Task: estimate the GGA-PBE result for the Pt-Ga-Al compound Pt2GaAl2 [P-3m1] (wavelength: 633, thickness: 10).
Answer: C*_ab 6, solar absorptivity of a planar surface 45 %, daylight transmittance at a film thickness of 10 nm 24 %, width of the spectral range with hyperbolic behavior 0.00 eV and ΔR between polarizations at 633 nm 8 points

Task: estimate the r²SCAN result for KAuS [Cmcm].
Answer: static ε_r 9.7

Q: What does r²SCAN+rVV10 give for Hg4As2BrCl [Pmma]?
A: The volume is 29.1 Å3/atom.

Task: estimate the r²SCAN result for ordered PdCd0.5Zn0.5 [P4/mmm].
Answer: ρ(300 K) 3.6 μΩ·cm

Task: estimate the r²SCAN+rVV10 result for Na3AuTe2 [Ibam].
Answer: energy relative to competing phases 30 meV atom⁻¹

Task: estimate the GGA-PBE result for iridium platinum aluminum phosphide (Ir2Pt3Al2P) [P-42m].
Answer: smallest unscreened plasma frequency for any polarisation direction 2.05 eV, free-carrier plasma frequency along the direction where it is highest 2.35 eV, root-mean-square Fermi speed ⟨v_F²⟩^(1/2) 2.48 10⁵ m/s, ρ × λ 26.8 10⁻¹⁶ Ω m², ρ_0λ along the optimal transport axis 25.5 10⁻¹⁶ Ω m² and resistivity–mean free path product along the least favorable axis 29.8 10⁻¹⁶ Ω m²

Task: estimate the r²SCAN+D4 result for Bi(TeO3)F [P21] (remark: without LO-TO splitting).
Answer: top zone-centre optical mode 751 cm-1

Task: estimate the r²SCAN+rVV10 result for gallium(III) telluride [Imm2].
Answer: enthalpy of formation -0.37 eV/atom
In experiments on Ga2Te3 (F-43m), the formation enthalpy is -199 kJ/mol, or -0.4125 eV/atom (298 K, calorimetry).

Task: estimate the HSE06+D3 result for RbAgTe [Pnma].
Answer: magnetic moment per atom 0.00 μB per atom

Q: What does r²SCAN give for CrSeI [F-43m]?
A: The enthalpy of formation is -0.74 eV/atom.

Q: What does r²SCAN+rVV10 give for CsAu3Cd4 [P4/mmm]?
A: The volume is 25.2 Å3/atom.

Task: estimate the r²SCAN result for Sr(N3)2 [I4/mcm].
Answer: magnetic moment per atom 0.00 μB per atom

Q: What does r²SCAN give for zinc hexafluorostannate [R-3]?
A: The magnetic moment per atom is 0.00 μB per atom.

Task: estimate the r²SCAN result for calcium manganese phosphide (CaMn2P2) [P-3m1].
Answer: volumetric mass density 3.60 g/cm3 and E_coh per atom 4.05 eV/atom

Task: estimate the PBEsol with the coupling to phonons result for Ti3ON [R3m].
Answer: Sommerfeld coefficient 10.54 mJ/(mol K²)

Task: estimate the r²SCAN result for the Sr-Cu-Ga compound SrCu2Ga2 [I4/mmm].
Answer: r2SCAN electron-phonon resistivity at 300 K in the lowest-resistivity direction 13.46 μΩ·cm, resistivity anisotropy ρ_max/ρ_min (r2SCAN) 1.9, Ziman resistivity ρ_e-ph at T = 77 K (r²SCAN) 3.16 μΩ·cm, temperature coefficient of the phonon-limited resistivity at 300 K in r2SCAN 0.348 % per K, Drude relaxation time at 300 K (r2SCAN) 7.8 fs and r2SCAN plasma frequency 6.26 eV

Q: What does PBE0 give for L-antimony(III) oxyfluoride [Pnma]?
A: The E_g (PBE0) is 4.99 eV.

Q: What does r²SCAN give for Hg2PO3F [Cm]?
A: The electronic dielectric constant is 3.74.

Task: estimate the r²SCAN result for ordered PtCd0.5Zn0.5 [P4/mmm].
Answer: r2SCAN resistivity of a square wire of width 8 nm at 300 K 15.3 μΩ·cm

Q: What does r²SCAN+rVV10 give for Li2InB2 [R-3m]?
A: The volumetric mass density is 3.73 g/cm3, the E_coh per atom is 3.88 eV/atom and the density of states at the Fermi level is 0.219 per eV per atom.

Task: estimate the the Bethe-Salpeter equation (on r²SCAN's bands) result for 3R-ScAgO2.
Answer: BSE binding energy of the lowest singlet exciton 0.332 eV, energy separation from S_1 to the first bright excitonic state 0.000 meV, total oscillator strength of the lowest bright exciton 9.85 per nm³ and exciton singlet–triplet splitting 77.7 meV

Task: estimate the HSE result for Cd3O2S [Cmcm].
Answer: magnetic moment per atom 0.00 μB per atom

Task: estimate the r²SCAN+rVV10 result for cesium thallium bismuth chloride (Cs2TlBiCl6) [Fm-3m].
Answer: theoretical bandgap 2.16 eV

Task: estimate the r²SCAN+rVV10 result for cesium niobium bromide (Cs2NbBr6) [Fm-3m].
Answer: volumetric mass density 4.56 g/cm3, energy relative to competing phases -52 meV atom⁻¹ and E_coh per atom 3.51 eV/atom

Task: estimate the r²SCAN result for bismuth rhenium oxide (BiReO4) [Cmcm].
Answer: smallest principal value of ħω_p 0.63 eV, solar absorptivity of a planar surface 52 % and daylight transmittance at a film thickness of 200 nm 0.0 %

Task: estimate the r²SCAN, from the Fermi surface result for titanium aluminum nitride (Ti36Al20N21) [P-3m1].
Answer: mean plasma energy ħω_p 2.95 eV

Task: estimate the r²SCAN result for the K-Au compound K2Au3 [Immm].
Answer: electron velocity at the Fermi level 9.51 10⁵ m/s

Task: estimate the r²SCAN+rVV10 result for Rb2S [Pnma].
Answer: magnetic moment per atom 0.00 μB per atom

Q: What does r²SCAN give for NaNdTiO4 [P4/nmm] (remark: without LO-TO splitting)?
A: The top zone-centre optical mode is 905 cm-1.

Q: What does HSE give for double perovskite La2LiSbO6?
A: The theoretical E_g^dir is 6.29 eV.

Task: estimate the r²SCAN+rVV10 result for potassium sodium arsenide (KNa2As) [Pmmn].
Answer: volumetric mass density 2.29 g/cm3, energy relative to competing phases 26 meV atom⁻¹ and E_coh per atom 2.07 eV/atom

Task: estimate the HSE result for niobium technetium oxide (NbTcO6) [R3].
Answer: theoretical E_g^dir 2.75 eV